## 3R-Lu2CCl2
r2SCAN+rVV10 results
barrier height for layer gliding: 1.12 meV/Å^2
energy barrier for interlayer sliding at the more resistant gap if two exist: 1.12 meV/Å^2

## BeBrF (P21/c)
r2SCAN+rVV10 results
barrier height for layer gliding: 0.98 meV/Å^2
energy barrier for interlayer sliding at the more resistant gap if two exist: 0.98 meV/Å^2

## CdCl2-type CoCl2 (R-3m)
r2SCAN+rVV10 results
barrier height for layer gliding: 1.06 meV/Å^2
energy barrier for interlayer sliding at the more resistant gap if two exist: 1.06 meV/Å^2

## rucklidgeite (Bi2PbTe4) (R-3m)
r2SCAN+rVV10 results
barrier height for layer gliding: 2.88 meV/Å^2
energy barrier for interlayer sliding at the more resistant gap if two exist: 2.88 meV/Å^2

## V4O3F2 (P-3m1)
r2SCAN+U+rVV10 results
barrier height for layer gliding: 5.06 meV/Å^2
energy barrier for interlayer sliding at the more resistant gap if two exist: 5.06 meV/Å^2

## AcCl2F (P63/mmc)
r2SCAN+rVV10 results
barrier height for layer gliding: 2.62 meV/Å^2
energy barrier for interlayer sliding at the more resistant gap if two exist: 2.62 meV/Å^2

## YOBr (P4/nmm)
optB86b-vdW results
barrier height for layer gliding: 6.43 meV/Å^2
energy barrier for interlayer sliding at the more resistant gap if two exist: 6.43 meV/Å^2

## TaS2Cl2 (C2/m)
r2SCAN+rVV10 results
barrier height for layer gliding: 4.40 meV/Å^2
energy barrier for interlayer sliding at the more resistant gap if two exist: 4.40 meV/Å^2